We ran LAK on r2SCAN geometries on the 24 Zn atoms in low-density amorphous InGaZnO₄ (5.24 g/cm³) (defect-free quenched configuration #7) (remark: such values missed their lab check; a learned potential made the glass) and found that its all-site mean magnitude of C_Q (eQV_zz/h) for ⁶⁷Zn is 23.5 MHz and its site-averaged magnitude of the ⁶⁷Zn NMR quadrupolar coupling C_Q (23 sites with 4 O in the first coordination shell) is 24.1 MHz.

We ran harmonic transition-state theory on RPBE//rev-vdW-DF2 on CH₂C* → CH₂* + C* on Ru(0001) and found that its decadic logarithm of the forward rate coefficient in s⁻¹ at 200 °C is -2.7, its decadic logarithm of the forward rate coefficient in s⁻¹ at 300 °C is 0.1, its decadic logarithm of the forward rate coefficient in s⁻¹ at 400 °C is 2.1 and its base-10 logarithm of the per-site reverse rate constant in s⁻¹ at 300 °C and unit coverages is 2.1.